## MgCo2AsP (space group I4mm)
PBEsol results
E_f: -0.5 eV/atom

## Mg4Cd2Se3Te3 (space group P3m1)
M06-SX results
theoretical band gap: 1.7 eV

## AuCu2Fe (space group R-3m)
optPBE-vdW results
E_f: 0.2 eV/atom

## ordered CuIn0.5Al0.5O2 (space group P2/m)
GW (G0W0 from PBEsol) results
theoretical minimum direct band gap: 2.352 eV

## Rh2Sn3Pb (space group Fmm2)
PET-OMat-S (machine-learned potential) results
E_f: -0.3 eV/atom

## BiRuTi6 (space group Pm-3), external pressure of 6 GPa
PBEsol results
remark: doubtful: the average over energy may be far from the value at the Fermi level itself, and can even change the other way
DOS within ~0.2 eV of EF: 1.343 states/eV per atom

## ordered Mg0.6Hg0.4Se0.2Te0.8 (space group R3m)
SevenNet-0 (machine-learned potential) results
E_f: -0.6 eV/atom

## MnAu5Ag4 (space group P2/m)
r2SCAN results
remark: not the ground state
DOS within ~0.2 eV of EF: 0.278 states/eV per atom
spin polarization ratio near the Fermi energy: -13.55 %
largest single-site spin moment (m_max): 4.340 Bohr magnetons